Computed values

At the HSE06 on r²SCAN geometries level, an O atom (bonded to 3 In and 1 Zn at 1.96 to 2.30 Å) in InGaZnO$_{4}$ in a low-density amorphous state at 5.53 g/cm³ (undefected host, quenched structure no. 2) (remark: such values missed their lab check; a learned potential made the glass) shows a nuclear quadrupole coupling constant C_Q of ¹⁷O of -1.77 MHz.